Calculated properties

Compound & Space group & Functional & Result & lab value \\
\hline
LaPtAsO & P4/nmm, No. 129 & r2SCAN & length of lattice vector a 4.270 Å; c 8.231 Å; ρ 9.402 g/cm³; mean nearest-neighbour distance 2.456 Å & - \\
PbSnSe$_2$ & Amm2, No. 38 & r2SCAN+rVV10 & length of lattice vector a 4.316 Å; lattice constant b 4.267 Å; c 11.88 Å; ρ 7.344 g/cm³; mean nearest-neighbour distance 2.761 Å & - \\
SbB3N4 & Cm & r2SCAN & length of lattice vector a 9.386 Å; lattice constant b 2.637 Å; c 6.996 Å; ρ 4.395 g/cm³; mean nearest-neighbour distance 1.550 Å; lattice angle β of the conventional cell 113.4 degrees & - \\
BaTiO$_3$ & I4/m, No. 87 & r2SCAN & length of lattice vector a 12.60 Å; c 3.847 Å; ρ 5.073 g/cm³; mean nearest-neighbour distance 1.978 Å & BaTiO3 (P4mm): density 6.017 g/cm³ \\